DFT results

Task: estimate the r2SCAN result for hcp Ir (P63/mmc).
Answer: electronic density of states near the Fermi level (within about 0.2 eV) 1.133 states/eV per atom and ⟨v$_{F}$⟩ 5.482 10⁵ m/s